PBEsol+DMFT at 1200 K with a fixed double counting, paramagnetic gives PdIrCo6 in Fm-3m (double counting: fixed, kelvin: 1200) a paramagnet's gap by DMFT of 0.0 eV, a mass enhancement by DMFT of 2.1, an electronic heat capacity coefficient γ by DMFT, per formula unit of 106.3 mJ/(mol K²), a paramagnet's largest lasting local moment along one axis by DMFT of 1.1 μB and a largest instantaneous local moment along one axis by DMFT of 1.69 μB. r2SCAN+rVV10 gives Tl2KO2F3 in R-3m a volume of 17.5 Å³/atom. r2SCAN meta-GGA predicts that RuMo5H5 in P3m1 has a density of 9.65 g/cm³, a cohesive energy of 4.18 eV/atom and a states at Fermi level of 0.48 per eV per atom. r2SCAN meta-GGA predicts that Ga2Pt3La in P6/mmm has a volume of 18.3 Å³/atom. HSE06 hybrid DFT gives LuNa3Sb2 in P4_2/nmc a calculated band gap of 1.83 eV. r2SCAN+U gives ULuBa2O6 in Fm-3m a shear modulus of 71 GPa and a Young's modulus of 180 GPa. r2SCAN meta-GGA gives Cd2AuIrH2 in P4/mmm a formation energy of 0.01 eV/atom. PBEsol+U gives VFeO3 in R-3 (remark: without LO-TO splitting) a highest zone-center phonon frequency of 620 cm-1.